Crystal & Space group & Method & Remark & ρ [g/cm3] \\
\hline
HfSnO4 & I4_1/a & r²SCAN & elastically unstable & 8.83 \\
Mg3VN3 & Cmcm & r²SCAN & - & 3.31 \\
Sc3MgIn2 & C2/m & r²SCAN & elastically unstable & 4.81 \\
La3In4Ge & I4/mcm & r²SCAN & elastically unstable & 6.87 \\
Sb3AsTe6 & P21/m & r2SCAN+rVV10 & - & 5.96 \\
SnBi3Sb4 & Amm2 & r2SCAN+rVV10 & - & 8.00 \\
BaCoO2Br & Cmcm & r2SCAN+U & - & 4.64 \\
Ti5Mn4Cu & P4/mmm & r²SCAN & - & 6.32 \\
Bi2CrSe4 & C2/m & r2SCAN+rVV10 & - & 7.21 \\
Nb2VO6 & P4_2/mnm & r2SCAN+U & - & 5.32 \\
CoIn2TeO8 & Cmmm & r2SCAN+U & - & 6.43 \\
LuPb3 & Pm-3m & r²SCAN & elastically unstable & 11.8 \\